amorphous InGaZnO4 quenched at 3 K/ps, O atom (neighbours Ga at 1.84 Å (which has 4 O), Ga at 1.86 Å (4 O), In at 2.16 Å (5 O)), defect-free, quenched sample 6, 1 eV broadening, energy scale calibrated to ZnO's measured peak / r2SCAN with half a core hole (remark: not checked against measurements; a learned potential made the glass) / X-ray absorption cross-section σ at O K-edge peak 1 of 2: 1.11 Mb / σ_abs at O K-edge peak 2 of 2: 1.03 Mb
amorphous phase of In-Ga-Zn-O with 2:1:3 cation stoichiometry, O atom (neighbours Zn at 1.97 Å (which has 4 O), In at 2.03 Å (5 O), In at 2.13 Å (6 O)), defect-free, quenched sample 6, 1 eV broadening, energy scale calibrated to ZnO's measured peak / LAK with a full core hole on r2SCAN geometries (remark: not checked against measurements; a learned potential made the glass) / X-ray absorption cross-section σ at O K-edge peak 1 of 2: 1.11 Mb / σ_abs at O K-edge peak 2 of 2: 0.61 Mb
amorphous form of Ga2O3, O atom (neighbours Ga at 1.75 Å (which has 3 O), Ga at 1.81 Å (4 O); 2.66 Å from the defect) at an O vacancy (charge +2; the missing O was bonded to 3 Ga; nearest metals Ga at 2.4 Å, Ga at 2.5 Å, Ga at 2.7 Å, Ga at 3.1 Å and Ga at 3.7 Å), 1 eV broadening, energy scale calibrated to ZnO's measured peak / LAK with a full core hole on r2SCAN geometries (remark: not checked against measurements; a learned potential made the glass; includes a lasting rearrangement of the glass) / X-ray absorption cross-section σ at O K-edge peak 1 of 3: 0.49 Mb / σ_abs at O K-edge peak 2 of 3: 0.63 Mb / O K-edge XANES intensity at the top of peak 3 of 3 (as a cross section): 0.95 Mb
amorphous Ga-Zn mixed oxide with a molar Ga-to-Zn ratio of 2:1, O atom (neighbours Ga at 1.91 Å (which has 4 O), Ga at 1.97 Å (4 O), Ga at 2.09 Å (5 O), Zn at 2.25 Å (4 O); 2.0 Å from the defect) at an O vacancy (charge +2; the missing O was bonded to 2 Ga and 1 Zn; nearest metals Zn at 1.9 Å, Ga at 1.9 Å, Ga at 3.0 Å, Zn at 3.3 Å and Ga at 3.5 Å), 1 eV broadening, energy scale calibrated to ZnO's measured peak / r2SCAN with half a core hole (remark: not checked against measurements; a learned potential made the glass) / X-ray absorption cross-section σ at O K-edge peak 1 of 3: 1.52 Mb / σ_abs at O K-edge peak 2 of 3: 0.80 Mb / O K-edge XANES intensity at the top of peak 3 of 3 (as a cross section): 0.63 Mb
amorphous In-Ga mixed oxide with a molar In-to-Ga ratio of 1:5, O atom (neighbours Ga at 1.84 Å (which has 4 O), Ga at 1.85 Å (4 O), Ga at 1.97 Å (5 O)), defect-free, quenched sample 1, 1 eV broadening, energy scale calibrated to ZnO's measured peak / r2SCAN with half a core hole (remark: not checked against measurements; a learned potential made the glass) / X-ray absorption cross-section σ at O K-edge peak 1 of 2: 1.32 Mb / σ_abs at O K-edge peak 2 of 2: 0.87 Mb
amorphous In-Ga-Zn oxide (In:Ga:Zn = 4:1:1), O atom (neighbours In at 2.04 Å (which has 6 O), In at 2.07 Å (5 O), In at 2.18 Å (6 O)), defect-free, quenched sample 6, 1 eV broadening, energy scale calibrated to ZnO's measured peak / r2SCAN with a full core hole (remark: not checked against measurements; a learned potential made the glass) / X-ray absorption cross-section σ at O K-edge peak 1 of 2: 1.16 Mb / σ_abs at O K-edge peak 2 of 2: 0.81 Mb
amorphous In-Zn mixed oxide with a molar In-to-Zn ratio of 2:1, O atom (neighbours Zn at 1.93 Å (which has 4 O), Zn at 1.96 Å (5 O), In at 2.01 Å (5 O), Zn at 2.07 Å (5 O)), defect-free, quenched sample 2, 1 eV broadening, energy scale calibrated to ZnO's measured peak / r2SCAN with a full core hole (remark: not checked against measurements; a learned potential made the glass) / X-ray absorption cross-section σ at O K-edge peak 1 of 3: 1.00 Mb / σ_abs at O K-edge peak 2 of 3: 0.83 Mb / O K-edge XANES intensity at the top of peak 3 of 3 (as a cross section): 0.42 Mb
amorphous In-Zn mixed oxide with a molar In-to-Zn ratio of 1:2, O atom (neighbours Zn at 1.88 Å (which has 4 O), In at 2.10 Å (5 O), In at 2.13 Å (5 O)), defect-free, quenched sample 4, 1 eV broadening, energy scale calibrated to ZnO's measured peak / r2SCAN with a full core hole (remark: not checked against measurements; a learned potential made the glass) / X-ray absorption cross-section σ at O K-edge peak 1 of 2: 1.11 Mb / σ_abs at O K-edge peak 2 of 2: 0.63 Mb
amorphous Ga-Zn mixed oxide with a molar Ga-to-Zn ratio of 1:1, O atom (neighbours Ga at 1.86 Å (which has 4 O), Ga at 1.89 Å (4 O), Zn at 1.96 Å (4 O); 3.16 Å from the defect) at an O vacancy (charge +2; the missing O was bonded to 2 Ga and 1 Zn; nearest metals Zn at 2.7 Å, Ga at 2.7 Å, Ga at 3.1 Å, Zn at 3.7 Å and Ga at 3.8 Å), 1 eV broadening, energy scale calibrated to ZnO's measured peak / r2SCAN with a full core hole (remark: not checked against measurements; a learned potential made the glass) / X-ray absorption cross-section σ at O K-edge peak 1 of 4: 1.14 Mb / σ_abs at O K-edge peak 2 of 4: 1.01 Mb / O K-edge XANES intensity at the top of peak 3 of 4 (as a cross section): 0.47 Mb / σ_peak (O K-edge, peak 4 of 4): 0.43 Mb
amorphous In-Ga mixed oxide with a molar In-to-Ga ratio of 1:2, O atom (neighbours Ga at 1.80 Å (which has 4 O), In at 2.02 Å (6 O), In at 2.22 Å (7 O)), defect-free, quenched sample 7, 1 eV broadening, energy scale calibrated to ZnO's measured peak / LAK with a full core hole on r2SCAN geometries (remark: not checked against measurements; a learned potential made the glass) / X-ray absorption cross-section σ at O K-edge peak 1 of 3: 0.89 Mb / σ_abs at O K-edge peak 2 of 3: 0.75 Mb / O K-edge XANES intensity at the top of peak 3 of 3 (as a cross section): 0.63 Mb
amorphous phase of In-Ga-Zn-O with 1:3:2 cation stoichiometry, O atom (of a hydroxyl; neighbours Ga at 1.83 Å (which has 4 O), Zn at 1.92 Å (4 O); H at 0.981 Å; 0.98 Å from the defect) at interstitial H (charge +1; as a hydroxyl; nearest metals Ga at 2.4 Å, Zn at 2.6 Å, Ga at 2.7 Å, Ga at 2.9 Å and Zn at 3.0 Å), 1 eV broadening, energy scale calibrated to ZnO's measured peak / r2SCAN with half a core hole (remark: not checked against measurements; a learned potential made the glass) / absorption cross-section at the only O K-edge peak: 1.35 Mb
amorphous Ga-Zn mixed oxide with a molar Ga-to-Zn ratio of 1:2, O atom (of a hydroxyl; neighbours Ga at 1.94 Å (which has 5 O), Ga at 2.03 Å (6 O), Zn at 2.10 Å (4 O); H at 0.973 Å; 0.97 Å from the defect) at interstitial H (charge +1; as a hydroxyl; nearest metals Ga at 2.5 Å, Zn at 2.6 Å, Zn at 2.7 Å, Ga at 2.8 Å and Zn at 3.0 Å), 1 eV broadening, energy scale calibrated to ZnO's measured peak / r2SCAN with a full core hole (remark: not checked against measurements; a learned potential made the glass; includes a lasting rearrangement of the glass) / X-ray absorption cross-section σ at O K-edge peak 1 of 3: 1.59 Mb / σ_abs at O K-edge peak 2 of 3: 0.81 Mb / O K-edge XANES intensity at the top of peak 3 of 3 (as a cross section): 0.65 Mb